Calculated properties

## α-cristobalite SiO2(101) surface with 4.9 single silanols/nm², etch step (*O)2Si(OH)2 + HF(g) → (*O)SiF(OH)2 + *OH (HF breaking the Si-O back bond; once the site has reacted with 1 H2O), 1.63 nm² cell
HSE06-D3(BJ)//r²SCAN+rVV10 with a ωB97M-V cluster correction results
remark: r2SCAN+rVV10 missed its lab check on barriers
intrinsic activation barrier (referenced to the adsorbed reactants): 1.41 eV
energy of the transition state with respect to the infinitely separated reactants: 0.81 eV
Ea,rev: 1.22 eV